Calculated properties

- Sr-Ca-Pt-Pd compound SrCa₃Pt₂Pd (R3m), 25% unlike-species pairs, R3m ordering: PET-OMat-S (machine-learned potential) energy relative to the R3m order with 50% unlike pairs 5.874 meV/atom